Ce₂Pt₄ZnAl₃ (P4̄m2), on the lattice of Ce2Pt4ZnSn3
functional: PBEsol+SOC
density of states within about 0.2 eV of the Fermi energy: 2.130 states/eV per atom
maximum atom-resolved spin moment: 0.743 μ_B
maximum absolute m_orb over all atomic sites: 0.763 μ_B

Pt (R3̄m)
functional: AM05
density of states within about 0.2 eV of the Fermi energy: 1.852 states/eV per atom
mean magnitude of the group velocity on the Fermi surface: 3.518 10⁵ m/s

ZrTi₂Si₂ (P4/mbm), -3% uniaxial strain along [001], other dimensions held
functional: OFR2
density of states within about 0.2 eV of the Fermi energy: 0.758 states/eV per atom

Cr₃VAl₄ (P4/mmm)
functional: WC
density of states within about 0.2 eV of the Fermi energy: 0.803 states/eV per atom
spin polarisation of the electronic states near the Fermi level: -8.20 %
maximum atom-resolved spin moment: 2.506 μ_B

CuCoPtPd (Pmmm)
functional: r²SCAN-L
density of states within about 0.2 eV of the Fermi energy: 0.828 states/eV per atom
spin polarisation of the electronic states near the Fermi level: -61.21 %
maximum atom-resolved spin moment: 2.047 μ_B

MgNSe₃ (R3̄)
functional: HSE06+D3(BJ)
density of states within about 0.2 eV of the Fermi energy: 0.107 states/eV per atom

NpMn₂ (Fd3̄m)
functional: GGA-PBEsol
remark: doubtful
density of states within about 0.2 eV of the Fermi energy: 2.078 states/eV per atom
spin polarisation of the electronic states near the Fermi level: -5.35 %
maximum atom-resolved spin moment: 1.946 μ_B
experiment: NpMn2 (cubic Laves phase (MgCu2 type), Fd-3m): ordered moment = 0.3 μB (for Np, neutron diffraction or Mössbauer)

Nb₅MoCo₄ (P4/mmm), -1.5% biaxial strain in the (001) plane, other dimensions held
functional: r²SCAN
density of states within about 0.2 eV of the Fermi energy: 1.066 states/eV per atom
elastic strain energy: 11.76 meV per atom
mean in-plane normal stress in the tension-positive convention: -8.290 GPa

CrCu₄ (I4/m)
functional: r²SCAN
density of states within about 0.2 eV of the Fermi energy: 0.422 states/eV per atom
spin polarisation of the electronic states near the Fermi level: 19.99 %
maximum atom-resolved spin moment: 3.527 μ_B

CaRh3Ge2 (P6/mmm)
functional: GGA-PBEsol
remark: doubtful: the k-mesh, or the interpolation on it, may be too coarse
density of states within about 0.2 eV of the Fermi energy: 0.324 states/eV per atom

Hf₃SSeTe₄ (P3m1), at 4 GPa
functional: HSE06+D3(BJ)
density of states within about 0.2 eV of the Fermi energy: 0.134 states/eV per atom

FeRh4ZnPb2 (P4/mmm)
functional: GGA-PBEsol
density of states within about 0.2 eV of the Fermi energy: 0.630 states/eV per atom
spin polarisation of the electronic states near the Fermi level: -56.15 %
maximum atom-resolved spin moment: 3.096 μ_B
μ_orb of the most magnetic element: 0.107 μ_B
GH: 48.24 GPa
isotropic Young's modulus in the Voigt–Reuss–Hill (VRH) scheme: 132.7 GPa

TiNiCo₂ (P4/mmm)
functional: r²SCAN
remark: doubtful
density of states within about 0.2 eV of the Fermi energy: 0.521 states/eV per atom
mean magnitude of the group velocity on the Fermi surface: 3.112 10⁵ m/s
spin polarisation of the electronic states near the Fermi level: -86.73 %
GH: 97.23 GPa
isotropic Young's modulus in the Voigt–Reuss–Hill (VRH) scheme: 248.8 GPa
elastic stiffness constant C11: 297.2 GPa

Sb2InSn (P4/mmm), -3% biaxial strain in the (001) plane, other dimensions held
functional: GGA-PBEsol
remark: doubtful: the k-mesh, or the interpolation on it, may be too coarse
density of states within about 0.2 eV of the Fermi energy: 0.466 states/eV per atom
mean magnitude of the group velocity on the Fermi surface: 9.416 10⁵ m/s

PtPd₃Ni₄ (I4/mmm)
functional: GGA-PBEsol
density of states within about 0.2 eV of the Fermi energy: 1.570 states/eV per atom
spin polarisation of the electronic states near the Fermi level: -68.61 %
GH: 88.99 GPa
isotropic Young's modulus in the Voigt–Reuss–Hill (VRH) scheme: 235.3 GPa
elastic stiffness constant C11: 309.6 GPa
elastic stiffness constant C12: 169.3 GPa

W₂Co₂NiRh (C2), +0.8% biaxial strain in the (001) plane
functional: HSE06
density of states within about 0.2 eV of the Fermi energy: 0.543 states/eV per atom
elastic strain energy: 2.844 meV per atom
mean in-plane normal stress in the tension-positive convention: 4.403 GPa